DFT results

compound & symmetry & case & theory & remark & result & observed \\
\hline
LaO8ScTa2 & Cm & +2% biaxial strain in the (001) plane & PBEsol & - & atomic volume 13.7 Å3/atom & - \\
Fe2OSe & R-3m & - & PET-OMat-S (machine-learned potential) & not the ground state & atomic volume 14.7 Å3/atom & - \\
Ga7AlP2As6 & R3 & +2.4% biaxial strain in the (0001) plane & r2SCAN+D3(BJ) & - & atomic volume 20.8 Å3/atom & - \\
ordered Ga0.5Al0.5Sb & P-4m2 & - & PET-OMAD-S (machine-learned potential) & without LO-TO splitting & top zone-centre optical mode 323 cm^-1 & - \\
AlN3ScY & I4mm & - & PBE & - & directional harmonic mean hole mass ⟨1/mh*⟩⁻¹ 0.410 mₑ & - \\
Co3Fe4Ni & P4/mmm & P4/mmm order with 33% unlike pairs & PBE & - & atomic volume 11.5 Å3/atom & - \\
HgMg2O4Zn & Amm2 & - & PBE & - & electron band mass 0.22 mₑ & - \\
FeSi-type ruthenium monosilicide & P213 & - & PBE & - & heat of formation -0.63 eV atom⁻¹ & RuSi (phase not stated): formation enthalpy = -84.5 kJ/mol (298 K) \\